Relaxed structures from a DFT study of the reaction O-GaCl2* + H2O → O-GaCl(OH)* + HCl (co-reactant's ligand exchange; following O-H* + GaCl3 → O-GaCl2* + HCl; the grafted Ga is bonded to one O and one OH of the surface) on hydroxylated wurtzite ZnO(0001), with 5.6 bridging OH per nm²

They can include metastable forms and reference structures, such as a clean host or a free molecule. Learned potentials proposed many of the starting structures, and made any amorphous part.

A slab (Cl2GaH13O55Zn48), relaxed in r2SCAN+rVV10 with the first 54 atoms held:
119
Lattice="11.174 0 0 -5.587 9.677 0 0 0 27.5" pbc="T T F"
H 0.863 1.576 6
H 6.45 1.576 6
H 0.863 4.802 6
H 6.45 4.802 6
H 0.863 8.027 6
H 6.45 8.027 6
O 0.86 1.577 6.964
O 6.447 1.577 6.964
O 3.672 3.197 6.997
O 9.259 3.197 6.997
O 0.86 4.803 6.964
O 6.447 4.803 6.964
O -1.915 6.423 6.997
O 3.672 6.423 6.997
O 0.86 8.028 6.964
O 6.447 8.029 6.964
O -1.915 9.648 6.997
O 3.672 9.648 6.997
Zn 4.475 1.585 7.592
Zn 10.062 1.585 7.592
Zn 1.898 3.19 7.626
Zn 7.486 3.19 7.626
Zn -1.112 4.81 7.592
Zn 4.475 4.81 7.592
Zn -3.688 6.416 7.626
Zn 1.898 6.416 7.626
Zn -1.112 8.036 7.592
Zn 4.475 8.036 7.592
Zn -3.688 9.642 7.626
Zn 1.898 9.642 7.626
O 4.606 1.587 9.586
O 10.193 1.587 9.586
O 1.752 3.179 9.559
O 7.339 3.179 9.559
O -0.981 4.812 9.586
O 4.606 4.812 9.586
O 1.752 6.405 9.559
O 7.339 6.405 9.559
O -0.981 8.038 9.586
O 4.606 8.038 9.586
O -3.836 9.63 9.559
O 1.752 9.63 9.559
Zn 3.638 3.2 10.166
Zn 9.225 3.2 10.166
Zn -1.949 6.425 10.166
Zn 3.638 6.425 10.166
Zn -1.949 9.651 10.166
Zn 3.638 9.651 10.166
Zn 0.864 1.565 10.272
Zn 6.451 1.565 10.272
Zn 0.864 4.791 10.272
Zn 6.451 4.79 10.272
Zn 0.864 8.016 10.272
Zn 6.451 8.016 10.272
O 3.591 3.155 12.135
O 9.207 3.231 12.13
O 3.601 6.389 12.117
O -1.995 9.605 12.145
O 3.582 9.639 12.118
O 0.875 1.586 12.207
O 6.469 1.617 12.236
O 0.886 4.787 12.248
O 6.464 4.818 12.216
O -1.97 6.418 12.153
O 0.872 8.05 12.249
O 6.451 8.014 12.204
Zn 4.552 1.545 12.707
Zn 10.138 1.587 12.667
Zn 4.56 4.773 12.695
Zn 4.548 8.019 12.675
Zn -1.02 4.822 12.8
Zn -1.032 8.013 12.801
Zn 7.374 0.002 12.915
Zn 7.406 3.239 12.918
Zn 1.797 6.42 12.883
Zn 7.378 6.426 12.934
Zn -3.842 9.634 12.889
Zn 1.79 3.161 12.956
O 10.085 1.553 14.574
O 4.517 4.701 14.622
O 4.469 7.984 14.589
O 4.554 1.442 14.654
O -0.972 4.832 14.754
O -0.998 8.015 14.774
O -3.911 9.631 14.849
O 7.37 0.089 14.94
O 7.458 3.308 14.91
O 1.837 6.451 14.889
O 7.347 6.452 14.895
O 1.812 3.108 14.973
Zn 3.744 6.345 15.32
Zn -2.032 9.58 15.275
Zn 3.713 9.619 15.307
Zn 6.358 1.734 15.403
Zn 3.734 3.081 15.369
Zn -1.811 3.18 15.396
Zn 0.886 4.805 15.424
Zn 0.85 8.076 15.417
Zn -1.964 6.395 15.511
Zn 0.627 1.514 15.586
Zn 6.284 4.838 15.56
Zn 6.228 8.004 15.554
O 5.355 3.039 16.665
O 5.281 6.319 16.678
O 5.235 9.483 16.693
O -0.522 2.716 16.91
O 0.599 4.996 17.395
H -0.263 5.564 17.444
O -1.537 6.411 17.373
O 0.695 8.357 17.389
H 0.237 4.079 17.523
H -0.874 2.115 17.572
H 5.255 2.856 17.604
H 5.189 6.251 17.632
H 5.181 9.373 17.646
Cl 3.395 0.04 17.659
H 1.425 8.057 17.94
Ga -0.951 7.862 18.195
Cl -0.636 7.89 20.317

A slab (Cl2GaH13O55Zn48), relaxed in r2SCAN+rVV10 with the first 54 atoms held:
119
Lattice="11.174 0 0 -5.587 9.677 0 0 0 27.5" pbc="T T F"
H 0.863 1.576 6
H 6.45 1.576 6
H 0.863 4.802 6
H 6.45 4.802 6
H 0.863 8.027 6
H 6.45 8.027 6
O 0.86 1.577 6.964
O 6.447 1.577 6.964
O 3.672 3.197 6.997
O 9.259 3.197 6.997
O 0.86 4.803 6.964
O 6.447 4.803 6.964
O -1.915 6.423 6.997
O 3.672 6.423 6.997
O 0.86 8.028 6.964
O 6.447 8.029 6.964
O -1.915 9.648 6.997
O 3.672 9.648 6.997
Zn 4.475 1.585 7.592
Zn 10.062 1.585 7.592
Zn 1.898 3.19 7.626
Zn 7.486 3.19 7.626
Zn -1.112 4.81 7.592
Zn 4.475 4.81 7.592
Zn -3.688 6.416 7.626
Zn 1.898 6.416 7.626
Zn -1.112 8.036 7.592
Zn 4.475 8.036 7.592
Zn -3.688 9.642 7.626
Zn 1.898 9.642 7.626
O 4.606 1.587 9.586
O 10.193 1.587 9.586
O 1.752 3.179 9.559
O 7.339 3.179 9.559
O -0.981 4.812 9.586
O 4.606 4.812 9.586
O 1.752 6.405 9.559
O 7.339 6.405 9.559
O -0.981 8.038 9.586
O 4.606 8.038 9.586
O -3.836 9.63 9.559
O 1.752 9.63 9.559
Zn 3.638 3.2 10.166
Zn 9.225 3.2 10.166
Zn -1.949 6.425 10.166
Zn 3.638 6.425 10.166
Zn -1.949 9.651 10.166
Zn 3.638 9.651 10.166
Zn 0.864 1.565 10.272
Zn 6.451 1.565 10.272
Zn 0.864 4.791 10.272
Zn 6.451 4.79 10.272
Zn 0.864 8.016 10.272
Zn 6.451 8.016 10.272
O 3.593 3.151 12.118
O 9.195 3.243 12.117
O 3.603 6.437 12.139
O -1.996 6.464 12.127
O -1.98 9.606 12.136
O 0.868 1.574 12.21
O 6.493 1.591 12.237
O 0.896 4.774 12.234
O 6.449 4.788 12.195
O 6.419 8.013 12.223
O 3.605 9.643 12.152
O 0.888 8.028 12.27
Zn 4.57 1.552 12.683
Zn 10.131 1.613 12.685
Zn 4.545 4.789 12.672
Zn -1.028 4.857 12.698
Zn -1.022 8.021 12.811
Zn 4.539 8.034 12.809
Zn 1.801 3.15 12.934
Zn 7.397 3.232 12.927
Zn 1.803 6.382 12.926
Zn 7.352 6.391 12.895
Zn -3.819 9.625 12.859
Zn 1.804 9.661 12.942
O 4.586 1.452 14.616
O 10.098 1.727 14.599
O 4.461 4.706 14.567
O -1.014 5.005 14.619
O 7.276 6.347 14.84
O -0.982 8.042 14.786
O 4.495 8.06 14.782
O -3.859 9.625 14.832
O 1.821 3.072 14.947
O 7.446 3.302 14.905
O 1.805 6.321 14.946
O 7.41 0.048 15
Zn 3.749 3.085 15.337
Zn -1.832 3.366 15.35
Zn -1.982 9.62 15.311
Zn 9.362 0.096 15.418
Zn 6.382 1.706 15.406
Zn 0.756 4.694 15.434
Zn 3.725 6.328 15.427
Zn 0.885 8.018 15.39
Zn 6.356 7.983 15.427
Zn 0.683 1.533 15.514
Zn -2.02 6.444 15.455
Zn 6.181 4.792 15.614
O 5.366 2.984 16.621
O -0.349 3.567 16.751
O 10.764 0.449 16.859
O 4.942 5.837 16.872
H 5.343 6.533 17.408
O -2.182 6.728 17.353
O -4.42 7.823 17.392
O 0.647 7.763 17.359
H 10.484 1.075 17.535
H -3.459 7.379 17.474
H 5.27 2.996 17.577
H -0.583 3.987 17.586
Cl 3.81 0.248 17.682
H -4.448 8.708 17.776
H 1.372 7.869 17.982
Ga -1.029 7.782 18.186
Cl -0.683 7.697 20.299

A slab (Cl2GaH13O55Zn48), relaxed in r2SCAN+rVV10 with the first 54 atoms held:
119
Lattice="11.174 0 0 -5.587 9.677 0 0 0 27.5" pbc="T T F"
H 0.863 1.576 6
H 6.45 1.576 6
H 0.863 4.802 6
H 6.45 4.802 6
H 0.863 8.027 6
H 6.45 8.027 6
O 0.86 1.577 6.964
O 6.447 1.577 6.964
O 3.672 3.197 6.997
O 9.259 3.197 6.997
O 0.86 4.803 6.964
O 6.447 4.803 6.964
O -1.915 6.423 6.997
O 3.672 6.423 6.997
O 0.86 8.028 6.964
O 6.447 8.029 6.964
O -1.915 9.648 6.997
O 3.672 9.648 6.997
Zn 4.475 1.585 7.592
Zn 10.062 1.585 7.592
Zn 1.898 3.19 7.626
Zn 7.486 3.19 7.626
Zn -1.112 4.81 7.592
Zn 4.475 4.81 7.592
Zn -3.688 6.416 7.626
Zn 1.898 6.416 7.626
Zn -1.112 8.036 7.592
Zn 4.475 8.036 7.592
Zn -3.688 9.642 7.626
Zn 1.898 9.642 7.626
O 4.606 1.587 9.586
O 10.193 1.587 9.586
O 1.752 3.179 9.559
O 7.339 3.179 9.559
O -0.981 4.812 9.586
O 4.606 4.812 9.586
O 1.752 6.405 9.559
O 7.339 6.405 9.559
O -0.981 8.038 9.586
O 4.606 8.038 9.586
O -3.836 9.63 9.559
O 1.752 9.63 9.559
Zn 3.638 3.2 10.166
Zn 9.225 3.2 10.166
Zn -1.949 6.425 10.166
Zn 3.638 6.425 10.166
Zn -1.949 9.651 10.166
Zn 3.638 9.651 10.166
Zn 0.864 1.565 10.272
Zn 6.451 1.565 10.272
Zn 0.864 4.791 10.272
Zn 6.451 4.79 10.272
Zn 0.864 8.016 10.272
Zn 6.451 8.016 10.272
O 9.193 3.202 12.115
O -1.969 6.465 12.104
O -1.98 9.625 12.139
O 0.879 1.569 12.222
O 6.481 1.6 12.245
O 3.62 3.186 12.152
O 0.895 4.743 12.215
O 6.448 4.8 12.206
O 3.586 6.407 12.152
O 6.406 8.022 12.199
O 3.608 9.642 12.162
O 0.886 8.052 12.253
Zn 4.563 1.561 12.718
Zn 10.147 1.6 12.721
Zn -1.033 4.833 12.659
Zn 4.566 4.807 12.765
Zn -1.023 8.029 12.797
Zn 4.538 8.013 12.788
Zn 1.814 3.145 12.948
Zn 7.402 3.24 12.922
Zn 1.748 6.381 12.872
Zn 7.377 6.425 12.851
Zn -3.82 9.601 12.87
Zn 1.801 9.674 12.941
O -1.038 4.934 14.553
O 4.572 1.493 14.666
O 10.13 1.667 14.658
O 4.554 4.814 14.718
O 7.37 6.461 14.76
O 4.46 7.976 14.75
O -0.976 8.056 14.757
O -3.848 9.549 14.828
O 7.458 3.322 14.907
O 1.65 6.313 14.87
O 7.401 0.076 15.009
O 1.853 3.065 14.973
Zn 3.541 6.358 15.303
Zn -1.979 9.614 15.312
Zn 9.355 0.023 15.373
Zn 6.375 1.76 15.413
Zn 3.777 3.149 15.409
Zn -1.815 3.329 15.381
Zn 0.695 4.656 15.441
Zn -1.967 6.428 15.421
Zn 0.856 8.043 15.399
Zn 0.744 1.466 15.485
Zn 6.36 4.915 15.591
Zn 6.301 7.961 15.608
O 10.946 0.057 16.686
O 5.389 3.073 16.684
O -0.394 3.609 16.787
O 6.035 6.42 17.022
O 3.57 6.097 17.322
O -1.724 6.255 17.303
H -0.752 4.273 17.401
O 0.817 7.926 17.409
H 4.561 6.277 17.489
H 10.906 0.172 17.64
H 5.275 2.95 17.631
H 6.785 6.411 17.632
Cl -1.915 9.627 17.679
H 3.01 6.683 17.843
H 1.167 8.708 17.849
Ga -0.905 7.545 18.154
Cl -0.618 7.596 20.282

A slab (Cl2GaH13O55Zn48), relaxed in r2SCAN+rVV10 with the first 54 atoms held:
119
Lattice="11.174 0 0 -5.587 9.677 0 0 0 27.5" pbc="T T F"
H 0.863 1.576 6
H 6.45 1.576 6
H 0.863 4.802 6
H 6.45 4.802 6
H 0.863 8.027 6
H 6.45 8.027 6
O 0.86 1.577 6.964
O 6.447 1.577 6.964
O 3.672 3.197 6.997
O 9.259 3.197 6.997
O 0.86 4.803 6.964
O 6.447 4.803 6.964
O -1.915 6.423 6.997
O 3.672 6.423 6.997
O 0.86 8.028 6.964
O 6.447 8.029 6.964
O -1.915 9.648 6.997
O 3.672 9.648 6.997
Zn 4.475 1.585 7.592
Zn 10.062 1.585 7.592
Zn 1.898 3.19 7.626
Zn 7.486 3.19 7.626
Zn -1.112 4.81 7.592
Zn 4.475 4.81 7.592
Zn -3.688 6.416 7.626
Zn 1.898 6.416 7.626
Zn -1.112 8.036 7.592
Zn 4.475 8.036 7.592
Zn -3.688 9.642 7.626
Zn 1.898 9.642 7.626
O 4.606 1.587 9.586
O 10.193 1.587 9.586
O 1.752 3.179 9.559
O 7.339 3.179 9.559
O -0.981 4.812 9.586
O 4.606 4.812 9.586
O 1.752 6.405 9.559
O 7.339 6.405 9.559
O -0.981 8.038 9.586
O 4.606 8.038 9.586
O -3.836 9.63 9.559
O 1.752 9.63 9.559
Zn 3.638 3.2 10.166
Zn 9.225 3.2 10.166
Zn -1.949 6.425 10.166
Zn 3.638 6.425 10.166
Zn -1.949 9.651 10.166
Zn 3.638 9.651 10.166
Zn 0.864 1.565 10.272
Zn 6.451 1.565 10.272
Zn 0.864 4.791 10.272
Zn 6.451 4.79 10.272
Zn 0.864 8.016 10.272
Zn 6.451 8.016 10.272
O 9.183 0.001 12.149
O 3.635 3.154 12.116
O 9.203 3.226 12.125
O -1.958 6.429 12.141
O 3.59 6.402 12.135
O -2.001 9.597 12.142
O 0.844 1.574 12.212
O 6.48 1.586 12.232
O 0.885 4.777 12.234
O 6.46 4.824 12.205
O 6.422 8.04 12.199
O 0.894 8.028 12.269
Zn 4.563 1.531 12.696
Zn 4.559 4.785 12.695
Zn 4.53 8.037 12.709
Zn 10.13 1.623 12.778
Zn -1.024 4.814 12.778
Zn -1.017 8.019 12.796
Zn 1.82 3.146 12.882
Zn 7.397 3.229 12.892
Zn 1.789 6.38 12.928
Zn 7.375 6.45 12.862
Zn -3.843 9.641 12.899
Zn 1.798 9.663 12.943
O 4.585 1.402 14.632
O 4.541 4.722 14.628
O 4.426 8.027 14.637
O 10.067 1.695 14.716
O -0.985 4.869 14.716
O 1.94 3.062 14.833
O 7.337 6.522 14.807
O -0.972 8.015 14.775
O 7.38 3.318 14.854
O -3.895 9.635 14.86
O 7.376 0.042 15.006
O 1.804 6.308 14.967
Zn 3.812 3.066 15.346
Zn 3.737 6.348 15.335
Zn -2.017 9.576 15.291
Zn 9.324 0.021 15.359
Zn 6.368 1.722 15.398
Zn 0.841 4.615 15.422
Zn 6.336 4.919 15.424
Zn -1.973 6.421 15.405
Zn 0.875 8.006 15.422
Zn 0.704 1.568 15.61
Zn -1.87 3.307 15.551
Zn 6.221 8.042 15.565
O 5.342 6.351 16.646
O 5.347 2.913 16.741
O 0.147 3.228 16.717
O 5.291 9.618 16.703
O -1.94 6.294 17.327
O 8.641 3.887 17.422
O 0.627 7.827 17.403
H -2.295 4.911 17.522
H 5.08 2.524 17.581
H -0.066 3.322 17.649
H 7.693 3.784 17.57
H 5.299 6.28 17.604
Cl -2.05 9.603 17.691
H 5.231 9.619 17.662
H 1.234 8.266 18.006
Ga -1.063 7.553 18.189
Cl -0.771 7.532 20.316

A slab (Cl2GaH11O54Zn48), relaxed in r2SCAN+rVV10 with the first 54 atoms held:
116
Lattice="11.174 0 0 -5.587 9.677 0 0 0 27.5" pbc="T T F"
H 0.863 1.576 6
H 6.45 1.576 6
H 0.863 4.802 6
H 6.45 4.802 6
H 0.863 8.027 6
H 6.45 8.027 6
O 0.86 1.577 6.964
O 6.447 1.577 6.964
O 3.672 3.197 6.997
O 9.259 3.197 6.997
O 0.86 4.803 6.964
O 6.447 4.803 6.964
O -1.915 6.423 6.997
O 3.672 6.423 6.997
O 0.86 8.028 6.964
O 6.447 8.029 6.964
O -1.915 9.648 6.997
O 3.672 9.648 6.997
Zn 4.475 1.585 7.592
Zn 10.062 1.585 7.592
Zn 1.898 3.19 7.626
Zn 7.486 3.19 7.626
Zn -1.112 4.81 7.592
Zn 4.475 4.81 7.592
Zn -3.688 6.416 7.626
Zn 1.898 6.416 7.626
Zn -1.112 8.036 7.592
Zn 4.475 8.036 7.592
Zn -3.688 9.642 7.626
Zn 1.898 9.642 7.626
O 4.606 1.587 9.586
O 10.193 1.587 9.586
O 1.752 3.179 9.559
O 7.339 3.179 9.559
O -0.981 4.812 9.586
O 4.606 4.812 9.586
O 1.752 6.405 9.559
O 7.339 6.405 9.559
O -0.981 8.038 9.586
O 4.606 8.038 9.586
O -3.836 9.63 9.559
O 1.752 9.63 9.559
Zn 3.638 3.2 10.166
Zn 9.225 3.2 10.166
Zn -1.949 6.425 10.166
Zn 3.638 6.425 10.166
Zn -1.949 9.651 10.166
Zn 3.638 9.651 10.166
Zn 0.864 1.565 10.272
Zn 6.451 1.565 10.272
Zn 0.864 4.791 10.272
Zn 6.451 4.79 10.272
Zn 0.864 8.016 10.272
Zn 6.451 8.016 10.272
O 3.592 3.164 12.142
O 9.184 3.193 12.11
O -1.988 6.446 12.13
O 3.587 6.395 12.128
O -1.995 9.612 12.142
O 3.59 9.642 12.126
O 0.886 1.594 12.215
O 6.453 1.605 12.244
O 0.898 4.778 12.216
O 6.468 4.837 12.219
O 6.443 8.021 12.217
O 0.902 8.025 12.255
Zn 4.532 1.552 12.726
Zn 10.152 1.583 12.681
Zn -1.02 4.818 12.658
Zn 4.558 4.784 12.695
Zn 4.539 8.014 12.701
Zn -1.01 8.022 12.763
Zn 7.389 3.24 12.894
Zn 1.787 6.37 12.944
Zn -3.837 9.639 12.904
Zn 1.791 9.671 12.913
Zn 1.785 3.184 12.995
Zn 7.383 6.441 12.955
O 10.108 1.577 14.598
O 4.544 4.732 14.623
O -1.044 4.811 14.558
O 4.457 7.993 14.626
O 4.526 1.445 14.686
O -0.942 8.028 14.724
O 7.421 3.309 14.891
O 7.404 6.475 14.939
O -3.88 9.633 14.874
O 7.376 0.091 14.952
O 1.819 3.163 14.988
O 1.795 6.324 14.959
Zn -1.844 3.213 15.297
Zn 3.711 6.344 15.339
Zn -2.005 9.54 15.291
Zn 3.728 9.65 15.328
Zn 6.339 1.74 15.366
Zn 3.722 3.123 15.362
Zn -1.873 6.378 15.4
Zn 0.902 8.027 15.389
Zn 0.669 1.569 15.584
Zn 6.292 4.865 15.552
Zn 6.229 8.03 15.583
Zn 0.607 4.785 15.655
O -0.31 3.137 16.675
O 5.348 3.064 16.672
O 5.301 6.363 16.678
O 5.281 9.613 16.686
O -0.65 6.038 16.901
O 1.121 8.2 17.397
H 5.243 2.936 17.619
H -0.45 3.323 17.608
H 5.208 6.345 17.635
H 5.186 9.61 17.642
Cl -1.998 9.042 17.681
H 1.285 9.081 17.745
Ga -0.418 7.357 18.059
Cl -0.361 7.09 20.184

A slab (Cl2GaH11O54Zn48), relaxed in r2SCAN+rVV10 with the first 54 atoms held:
116
Lattice="11.174 0 0 -5.587 9.677 0 0 0 27.5" pbc="T T F"
H 0.863 1.576 6
H 6.45 1.576 6
H 0.863 4.802 6
H 6.45 4.802 6
H 0.863 8.027 6
H 6.45 8.027 6
O 0.86 1.577 6.964
O 6.447 1.577 6.964
O 3.672 3.197 6.997
O 9.259 3.197 6.997
O 0.86 4.803 6.964
O 6.447 4.803 6.964
O -1.915 6.423 6.997
O 3.672 6.423 6.997
O 0.86 8.028 6.964
O 6.447 8.029 6.964
O -1.915 9.648 6.997
O 3.672 9.648 6.997
Zn 4.475 1.585 7.592
Zn 10.062 1.585 7.592
Zn 1.898 3.19 7.626
Zn 7.486 3.19 7.626
Zn -1.112 4.81 7.592
Zn 4.475 4.81 7.592
Zn -3.688 6.416 7.626
Zn 1.898 6.416 7.626
Zn -1.112 8.036 7.592
Zn 4.475 8.036 7.592
Zn -3.688 9.642 7.626
Zn 1.898 9.642 7.626
O 4.606 1.587 9.586
O 10.193 1.587 9.586
O 1.752 3.179 9.559
O 7.339 3.179 9.559
O -0.981 4.812 9.586
O 4.606 4.812 9.586
O 1.752 6.405 9.559
O 7.339 6.405 9.559
O -0.981 8.038 9.586
O 4.606 8.038 9.586
O -3.836 9.63 9.559
O 1.752 9.63 9.559
Zn 3.638 3.2 10.166
Zn 9.225 3.2 10.166
Zn -1.949 6.425 10.166
Zn 3.638 6.425 10.166
Zn -1.949 9.651 10.166
Zn 3.638 9.651 10.166
Zn 0.864 1.565 10.272
Zn 6.451 1.565 10.272
Zn 0.864 4.791 10.272
Zn 6.451 4.79 10.272
Zn 0.864 8.016 10.272
Zn 6.451 8.016 10.272
O 3.605 3.161 12.139
O 9.197 3.219 12.114
O 3.584 6.405 12.136
O -2 6.466 12.118
O -1.97 9.609 12.136
O 3.591 9.669 12.143
O 0.871 1.569 12.218
O 6.478 1.603 12.244
O 0.904 4.769 12.226
O 6.456 4.813 12.213
O 6.418 8.007 12.202
O 0.895 8.026 12.265
Zn 4.561 1.548 12.716
Zn 10.14 1.612 12.718
Zn -1.029 4.849 12.665
Zn 4.555 4.793 12.706
Zn 4.528 8.031 12.716
Zn -1.017 8.012 12.807
Zn -3.815 9.603 12.849
Zn 1.8 3.152 12.939
Zn 7.404 3.241 12.915
Zn 1.784 6.379 12.942
Zn 7.367 6.425 12.929
Zn 1.789 9.665 12.936
O 4.507 4.745 14.636
O -1.021 4.966 14.558
O 4.419 8.049 14.647
O 4.566 1.46 14.665
O 10.121 1.694 14.654
O -0.96 8.028 14.768
O -3.848 9.552 14.802
O 7.459 3.323 14.903
O 7.318 6.454 14.879
O 7.38 0.08 14.993
O 1.826 3.061 14.961
O 1.78 6.31 14.974
Zn 9.325 0.055 15.338
Zn -1.982 9.578 15.316
Zn 6.37 1.756 15.391
Zn 3.747 3.108 15.36
Zn -1.807 3.358 15.386
Zn 3.706 6.374 15.358
Zn 0.877 8.027 15.431
Zn 0.736 1.463 15.46
Zn 0.711 4.68 15.464
Zn -1.976 6.425 15.471
Zn 6.278 4.861 15.566
Zn 6.221 8.01 15.557
O 10.94 0.036 16.651
O 5.37 3.089 16.661
O 5.278 6.402 16.682
O -0.392 3.629 16.79
O -1.592 6.205 17.316
H -0.748 4.32 17.381
O 0.772 7.998 17.416
H 10.914 0.139 17.607
H 5.273 2.94 17.607
H 5.204 6.394 17.64
Cl -2.047 9.575 17.67
H 1.241 8.67 17.92
Ga -0.904 7.558 18.186
Cl -0.658 7.683 20.314

A slab (ClGaH12O55Zn48), relaxed in r2SCAN+rVV10 with the first 54 atoms held:
117
Lattice="11.174 0 0 -5.587 9.677 0 0 0 27.5" pbc="T T F"
H 0.863 1.576 6
H 6.45 1.576 6
H 0.863 4.802 6
H 6.45 4.802 6
H 0.863 8.027 6
H 6.45 8.027 6
O 0.86 1.577 6.964
O 6.447 1.577 6.964
O 3.672 3.197 6.997
O 9.259 3.197 6.997
O 0.86 4.803 6.964
O 6.447 4.803 6.964
O -1.915 6.423 6.997
O 3.672 6.423 6.997
O 0.86 8.028 6.964
O 6.447 8.029 6.964
O -1.915 9.648 6.997
O 3.672 9.648 6.997
Zn 4.475 1.585 7.592
Zn 10.062 1.585 7.592
Zn 1.898 3.19 7.626
Zn 7.486 3.19 7.626
Zn -1.112 4.81 7.592
Zn 4.475 4.81 7.592
Zn -3.688 6.416 7.626
Zn 1.898 6.416 7.626
Zn -1.112 8.036 7.592
Zn 4.475 8.036 7.592
Zn -3.688 9.642 7.626
Zn 1.898 9.642 7.626
O 4.606 1.587 9.586
O 10.193 1.587 9.586
O 1.752 3.179 9.559
O 7.339 3.179 9.559
O -0.981 4.812 9.586
O 4.606 4.812 9.586
O 1.752 6.405 9.559
O 7.339 6.405 9.559
O -0.981 8.038 9.586
O 4.606 8.038 9.586
O -3.836 9.63 9.559
O 1.752 9.63 9.559
Zn 3.638 3.2 10.166
Zn 9.225 3.2 10.166
Zn -1.949 6.425 10.166
Zn 3.638 6.425 10.166
Zn -1.949 9.651 10.166
Zn 3.638 9.651 10.166
Zn 0.864 1.565 10.272
Zn 6.451 1.565 10.272
Zn 0.864 4.791 10.272
Zn 6.451 4.79 10.272
Zn 0.864 8.016 10.272
Zn 6.451 8.016 10.272
O 3.591 3.158 12.145
O 9.184 3.192 12.11
O -1.987 6.444 12.127
O 3.586 6.396 12.13
O -1.998 9.611 12.141
O 3.591 9.645 12.126
O 0.889 1.592 12.22
O 6.445 1.604 12.245
O 0.901 4.78 12.216
O 6.465 4.835 12.218
O 6.445 8.029 12.219
O 0.904 8.025 12.252
Zn 4.527 1.543 12.741
Zn 10.156 1.584 12.678
Zn -1.018 4.817 12.651
Zn 4.553 4.781 12.691
Zn 4.54 8.016 12.697
Zn -1.012 8.025 12.762
Zn 7.386 3.237 12.89
Zn 1.786 6.373 12.946
Zn 7.38 6.441 12.942
Zn -3.828 9.642 12.922
Zn 1.79 9.672 12.909
Zn 1.784 3.186 12.997
O -1.046 4.809 14.55
O 10.11 1.58 14.598
O 4.541 4.726 14.621
O 4.452 7.994 14.625
O 4.517 1.434 14.703
O -0.934 8.021 14.711
O 7.381 0.098 14.946
O 7.42 3.307 14.888
O 7.389 6.475 14.924
O -3.878 9.635 14.896
O 1.811 3.171 14.992
O 1.794 6.325 14.964
Zn -1.845 3.217 15.292
Zn 3.711 6.34 15.337
Zn 3.729 9.653 15.324
Zn 6.333 1.741 15.361
Zn 3.715 3.118 15.355
Zn -1.888 6.378 15.377
Zn 0.91 8.032 15.378
Zn -1.999 9.52 15.36
Zn 6.291 4.864 15.541
Zn 0.669 1.581 15.575
Zn 6.225 8.031 15.566
Zn 0.587 4.811 15.669
O 5.349 3.067 16.674
O -0.317 3.159 16.68
O 5.299 6.362 16.678
O 5.275 9.617 16.697
O -0.698 6.066 16.91
O -1.817 8.884 17.284
O 1.043 8.249 17.391
H 5.278 2.975 17.628
H -0.48 3.358 17.607
H 5.198 6.33 17.633
H 5.127 9.604 17.647
H 1.2 9.148 17.693
Ga -0.618 7.532 17.915
H -2.368 9.237 17.988
Cl -0.903 7.54 20.058

A slab (ClGaH12O55Zn48), relaxed in r2SCAN+rVV10 with the first 54 atoms held:
117
Lattice="11.174 0 0 -5.587 9.677 0 0 0 27.5" pbc="T T F"
H 0.863 1.576 6
H 6.45 1.576 6
H 0.863 4.802 6
H 6.45 4.802 6
H 0.863 8.027 6
H 6.45 8.027 6
O 0.86 1.577 6.964
O 6.447 1.577 6.964
O 3.672 3.197 6.997
O 9.259 3.197 6.997
O 0.86 4.803 6.964
O 6.447 4.803 6.964
O -1.915 6.423 6.997
O 3.672 6.423 6.997
O 0.86 8.028 6.964
O 6.447 8.029 6.964
O -1.915 9.648 6.997
O 3.672 9.648 6.997
Zn 4.475 1.585 7.592
Zn 10.062 1.585 7.592
Zn 1.898 3.19 7.626
Zn 7.486 3.19 7.626
Zn -1.112 4.81 7.592
Zn 4.475 4.81 7.592
Zn -3.688 6.416 7.626
Zn 1.898 6.416 7.626
Zn -1.112 8.036 7.592
Zn 4.475 8.036 7.592
Zn -3.688 9.642 7.626
Zn 1.898 9.642 7.626
O 4.606 1.587 9.586
O 10.193 1.587 9.586
O 1.752 3.179 9.559
O 7.339 3.179 9.559
O -0.981 4.812 9.586
O 4.606 4.812 9.586
O 1.752 6.405 9.559
O 7.339 6.405 9.559
O -0.981 8.038 9.586
O 4.606 8.038 9.586
O -3.836 9.63 9.559
O 1.752 9.63 9.559
Zn 3.638 3.2 10.166
Zn 9.225 3.2 10.166
Zn -1.949 6.425 10.166
Zn 3.638 6.425 10.166
Zn -1.949 9.651 10.166
Zn 3.638 9.651 10.166
Zn 0.864 1.565 10.272
Zn 6.451 1.565 10.272
Zn 0.864 4.791 10.272
Zn 6.451 4.79 10.272
Zn 0.864 8.016 10.272
Zn 6.451 8.016 10.272
O 3.592 3.154 12.147
O 9.18 3.195 12.109
O -1.987 6.445 12.128
O 3.584 6.396 12.135
O -1.998 9.612 12.142
O 3.597 9.645 12.123
O 0.889 1.597 12.218
O 6.442 1.605 12.241
O 0.904 4.785 12.219
O 6.464 4.831 12.218
O 6.445 8.025 12.217
O 0.901 8.023 12.252
Zn -1.017 4.816 12.649
Zn 10.155 1.588 12.674
Zn 4.553 4.779 12.688
Zn 4.543 8.017 12.698
Zn 4.53 1.54 12.751
Zn -1.014 8.025 12.766
Zn 7.383 3.232 12.897
Zn 7.38 6.437 12.941
Zn -3.832 9.642 12.912
Zn 1.791 9.673 12.897
Zn 1.786 3.189 12.997
Zn 1.784 6.38 12.955
O -1.042 4.812 14.548
O 10.113 1.59 14.593
O 4.54 4.723 14.62
O 4.46 7.997 14.628
O 4.519 1.426 14.716
O -0.94 8.025 14.718
O 7.392 0.096 14.914
O 7.419 3.295 14.893
O 7.384 6.466 14.922
O -3.893 9.638 14.882
O 1.813 3.177 14.994
O 1.794 6.346 14.988
Zn -1.847 3.222 15.294
Zn 3.72 6.34 15.323
Zn 3.731 9.662 15.312
Zn 6.34 1.718 15.397
Zn 3.719 3.113 15.356
Zn -1.893 6.375 15.375
Zn 0.902 8.058 15.384
Zn -2.017 9.52 15.352
Zn 6.291 4.852 15.544
Zn 0.668 1.584 15.567
Zn 6.233 8.03 15.57
Zn 0.584 4.816 15.671
O 5.354 3.072 16.674
O -0.319 3.169 16.681
O 5.299 6.364 16.681
O 5.27 9.626 16.697
O -0.708 6.074 16.916
O -2.017 8.776 17.255
O 0.833 8.522 17.367
H 5.295 2.949 17.626
H -0.491 3.371 17.605
H 5.221 6.317 17.637
H 5.131 9.653 17.647
Ga -0.706 7.561 17.899
H 1.609 8.315 17.895
H -2.479 9.229 17.967
Cl -0.87 7.525 20.056
